First-principles data

Crystal; Space group; System; Functional; Remark; Result
MoGe; P2_13, no. 198; (001) surface, 9.9 Å thin film; PET-OMAD-S (machine-learned potential); -; surface energy γ 1.99 J/m^2
HfO2; P-3m1; neutral Hf interstitial, 27-atom cell, O-rich; PBE+D3(BJ); -; formation energy 10.82 eV
Hf2GeN2O3; Cmc2_1, no. 36; -; GGA-PBEsol; -; "ρ 8.017 g/cm3; average nearest-neighbor distance 1.979 Å; lattice parameter along the a axis 3.821 Å; lattice constant b 10.37 Å; c-axis lattice parameter 10.57 Å; average distance d_avg from Hf to the 6 nearest atoms 2.115 Å"
3C-silicon carbide; F-43m, no. 216; B_Si, 1 out of 27; GGA-PBE; doubtful: it includes the strain energy of another functional's geometry; substitutional energy 2.40 eV
Sb4Se3Te3; C2/m, no. 12; freestanding sheet, 1 layer thick; HSE06; -; VBM depth below vacuum 5.42 eV
B1 cadmium sulphide; -; Hg_Cd, 1 out of 16; LDA; doubtful: it includes the strain energy of another functional's geometry; substitutional energy 0.93 eV
HfMoAs2; Imm2; (010) surface, 7.1 Å film; GGA-PBE; -; calculated band gap 0.00 eV
Pb5Sb; R32, no. 155; (10-10) surface, 6.9 Å thin film; GGA-PBEsol; -; "average nearest-neighbor distance 3.156 Å; vertical distance between the film's topmost and bottommost nuclei 4.566 Å; shortest nearest-neighbor distance 3.055 Å"